First-principles data

monoclinic Os$_3$Sb$_2$S$_4$ (space group P2$_1$/c) by r2SCAN+rVV10 → volume 17.9 Å³ per atom
PbBi7PdGa15O36 (space group P1) by r2SCANh → calculated band gap with spin-orbit coupling 2.59 eV, density 7.28 g/cm³, energy above competing phases 8 meV/atom
In2Ti2Nb2N3 (space group P-3m1) by r2SCAN → volume 13.5 Å³ per atom
Pd5S (space group I4/m), face: (1 0 1) by RPBE (remark: on (101)) → potential of zero charge in RPBE -0.14 V, double layer's capacitance in RPBE 15.0 μF/cm²
chromium germanium carbide MAX phase by r2SCAN → density 6.57 g/cm³, energy above competing phases -10 meV/atom, cohesive energy 4.66 eV/atom, states at Fermi level 0.71 per eV per atom; vs expt.: density 6.88 g/cm³
trigonal Mn$_9$Co$_4$O$_{26}$ (space group P3c1) by r2SCAN+U+rVV10 → magnetic moment 0.74 μB per atom
Ni2CuAl3 (space group Cmmm) by r2SCAN → magnetic moment 0.00 μB per atom
trigonal Pd$_3$K$_4$S$_2$ (space group P$\bar{3}$m1) by r2SCAN → formation energy -0.69 eV per atom